Computed values

r2SCAN+rVV10 run on Mo/1T-HfSe₂ monolayer (single adatom) finished: minimum adatom–Se distance at the TS of the lowest-barrier hop = 2.43 angstrom, adatom height at the transition state of the easiest hop, relative to the clean surface's outermost atom = 0.28 angstrom, Bader charge at the transition state for the most favourable hop = 0.45 e, adatom local spin magnetic moment, magnitude, by Hirshfeld analysis at the saddle of the minimum-barrier hop = 1.57 μ_B